Computed values

Formula & System & Method & Remark & Slab LUMO energy vs. vacuum after reaction, with any gas-phase product removed [eV] \\
\hline
H-terminated Ge(110) (one H per surface Ge atom) & etch step (*Ge)(*GeH)2Ge• + PF5(g) → (*Ge)(*GeH)2GeF + PF4(g) (the dangling bond taking F from PF5), lateral cell size: 1.36 nm² & r²SCAN+rVV10 & its k-points omit Γ, so the gap may be too wide & -3.05 \\
bare α-quartz SiO2(0001), closed by siloxane bridges & etch step (*O)2SiF2 + HF(g) + HF(g) → (*O)SiF3 + *OH + HF(g) (HF breaking the Si-O back bond, with a second HF as the proton's relay; once the site has reacted with 2 HF), 1.44 nm² cell & r²SCAN+rVV10 & one edge is a state of the slab's back & -2.39 \\